Simulation summary

Crystal	Symmetry	Theory	Atomic volume [Å3/atom]
AgVF6	R-3m	r2SCAN	12.5